Calculated properties

Calculations on an O atom (bonded to 3 Ga; 2.51 Å from the defect) at an O vacancy (charge +2; the missing O was bonded to 3 Ga; nearest metals Ga at 2.2 Å, Ga at 2.3 Å, Ga at 2.4 Å, Ga at 2.9 Å and Ga at 3.3 Å) in amorphous Ga-Zn-O with Ga:Zn = 5:1 with LAK on r²SCAN geometries (remark: such values missed their lab check; a learned potential made the glass) yield a quadrupole coupling C_Q of ¹⁷O of 5.91 MHz.
With transition-state theory on rev-vdW-DF2//r²SCAN+rVV10, we obtain for the reaction O-SiH2(NHtBu)* + H2O → O-SiH2(OH)* + tBuNH2 (co-reactant's ligand exchange; following O-H* + SiH2(NHtBu)2 → O-SiH2(NHtBu)* + tBuNH2; the grafted Si is bonded to one O of the surface) on hydroxylated α-Al₂O₃(0001), with 15.3 bridging OH per nm² (calculated in a cell of 1.37 square nanometers) (remark: r2SCAN+rVV10 missed its lab check on barriers) a log10 of the rate of crossing the barrier in s⁻¹ (from the gas at 1 Torr, per free site, 100 °C) of -4.0, a log10 of the rate of crossing the barrier in s⁻¹ (from the gas at 1 Torr, per free site, 200 °C) of -2.8, a log10 of the rate of crossing the barrier in s⁻¹ (from the gas at 1 Torr, per free site, 300 °C) of -2.1, a log10 of the rate of crossing the barrier in s⁻¹ (from the gas at 1 Torr, per free site, 400 °C) of -1.5, a log10 of the rate constant of crossing the barrier in s⁻¹ (from the adsorbed state, 100 °C) of -1.2 and a log10 of the rate constant of crossing the barrier in s⁻¹ (from the adsorbed state, 200 °C) of 1.5.
Calculations on a Ru atom (in C5H5Ru; bonded to 5 C, and to O and 2 Pt of the surface) of the adsorbed product of the step RuCp2 → Ru(C5H5)* + C5H5* on (2×2) phase of fcc-site O on Pt(111) at 1/4 ML coverage (areal coverage of 0.94 per square nanometer) with r²SCAN on r²SCAN+rVV10 geometries (remark: the program warned about the relaxation's electronic state; the product may have lower forms) yield a Bader charge of Ru (ground state) of 0.86 e, a Bader charge of Ru (with the core hole, counting its charge) of 0.52 e and an adsorbate's gain of Bader electrons with the core hole (which overstates the charge transfer) of 1.15.
Calculations on H transfer from adsorbed N2H4 to adsorbed acac, giving Hacac* + NH2NH*, on Ir(100) (Hacac: acetylacetone (enol), acac: acetylacetonate) with harmonic transition-state theory on optB88-vdW//rev-vdW-DF2 (remark: the same calculation in rev-vdW-DF2 missed its lab check on barriers; the barrier may be too low, as DFT didn't follow the whole path) yield a log10 of the forward rate constant in s⁻¹ (200 °C, per site at unit coverages) of 6.6, a log10 of the forward rate constant in s⁻¹ (300 °C, per site at unit coverages) of 7.8, a log10 of the forward rate constant in s⁻¹ (400 °C, per site at unit coverages) of 8.6 and a log10 of the backward rate constant in s⁻¹ (300 °C, per site at unit coverages) of 6.3.
With G0W0@ωB97X-D3(BJ)//ωB97X-D3(BJ), we obtain for gaseous Rh(OMe)3 (name: trimethoxorhodium) (remark: not checked against measurements) a binding energy of occupied level 13 (counted from the highest, with levels of like energy grouped) of 30.4 eV.
With r²SCAN+rVV10, we obtain for the etch step HBr(g) → Br (on 2 La) + H (on 1 OH) (HBr splitting its H-Br bond, starting over La and O) on hydroxylated hexagonal La2O3(0001), with 10.0 OH per nm² (1.20 nm² cell) (remark: not checked against measurements; no saddle was found; the surface has many forms, and lower ones may exist; the surface is metastable, as it has a lower form) an activation barrier (from the start of the path) of 0.00 eV.
Calculations on a C atom (bonded to 3 H and C; one of 9 alike) of intact adsorbed Ta(NtBu)(NEt2)3 on bare (0001) face of beta-Si₃N₄ (areal coverage of 0.67 per square nanometer) with r²SCAN+rVV10 (remark: the surface is metastable, as it has a lower form) yield a bond length C-H of 1.09 Å, a bond length C-C of 1.51 Å and a height above the adsorbate-free surface's top heavy atom of 2.8 Å.
Calculations on the N_2O≡Si• dangling bond with added H, near the Si₂N₂O/Si(001) interface (3.4 angstroms inside the Si₂N₂O (amorphous) from interface 2) with HSE06 (remark: one site in one model; shallow levels aren't counted; a lower structure may be missing; a form with H as a separate proton is probably lower) yield a stable charge across the gap of Si of 0.00 e.